We ran DFT-r2SCAN on Cu2YO4 in C2/c and found that its shear modulus is 71.3 GPa, its E is 188 GPa, its Poisson's ratio σ is 0.32, its theoretical density is 6.12 g cm⁻³, its modulus of hydrostatic compression is 171 GPa and its universal anisotropy index (5G_V/G_R + K_V/K_R − 6) is 0.91.
We ran DFT-r2SCAN on Zn2Pu in Fd-3m and found that its elastic stiffness constant C11 is 136 GPa, its elastic stiffness constant C12 is 36.7 GPa and its elastic stiffness constant C44 is 36.1 GPa.